optB88-vdW//r2SCAN+rVV10 run on amorphous HfO2 with 6.7×10¹⁴ OH/cm², reaction O-H* + ZnEt2 → O-ZnEt* + C2H6 (ZnEt2 = diethylzinc), 1.19 nm² supercell (remark: not checked against measurements; one patch of a glass that a learned potential made) finished: reaction energy from the separated reactants to the adsorbed products = -2.09 eV, ΔE_rxn (separated reactants → separated products) = -1.78 eV, reaction energy from the separated reactants to the separated products, with the surface annealed = -1.88 eV, product desorption energy = 0.30 eV